Ag2BiAsSe4 (Imma, no. 74); SevenNet-l3i5 (machine-learned potential) (remark: without LO-TO splitting); highest zone-center phonon frequency: 179 cm⁻¹
MnFe4Pd2Ni (P4/mmm, no. 123), ε_[100] = +2.4%, uniaxial; r2SCAN meta-GGA (remark: doubtful: two programs disagree under PBEsol); extinction coefficient at 589 nm: 3.752; extinction coefficient at 193 nm: 1.741
Rb2SiSb2 (Ibam, no. 72), biaxial ε_∥ = +1%, (010) plane; HSE06 hybrid DFT; volume: 40 Å³ per atom
MnNi6Zn (P-6m2, no. 187); r2SCAN meta-GGA; density of states within about 0.2 eV of the Fermi level: 0.647 states/eV per atom; spin polarisation near the Fermi level: -48.46 %; largest spin moment on one atom: 3.651 μB
Au2Sn3Pb (Pn-3m, no. 224); DFT (PBEsol) (remark: doubtful); density of states within about 0.4 eV of the Fermi level: 0.564 states/eV per atom
TiNbGe2Si2 (F222, no. 22); DFT (PBEsol); bulk modulus: 156 GPa
C8H8BrNSe2 (P21), at 2 GPa; HISS; computed smallest direct gap: 2.535 eV
CaH2S2 (P-3m1, no. 164); DFT-LDA; shear modulus (Hill average): 10.91 GPa; Young's modulus (Hill average): 28.72 GPa; elastic constant C11: 45.47 GPa; elastic constant C12: 27.83 GPa; elastic constant C13: 14.25 GPa
WPt5 (P4/mmm); EAM (force field); volume: 15 Å³ per atom
Zr2IrNi3Si4 (P-4m2); PET-OMat-S (machine-learned potential); shear modulus (Hill average): 72.71 GPa; Young's modulus (Hill average): 191.7 GPa; elastic constant C11: 251.9 GPa; elastic constant C12: 117.2 GPa; elastic constant C13: 150.8 GPa; elastic constant C33: 241.6 GPa
Fe2PtNi9 (Cmmm), +3% uniaxial strain along [001]; EAM (force field); energy relative to the unstrained cell: 3.561 meV/atom; uniaxial stress, positive in tension: 3.558 GPa
MoWCr4 (Pmma, no. 51); TM (remark: doubtful: it includes the strain energy of another functional's geometry); formation energy: 0.1 eV per atom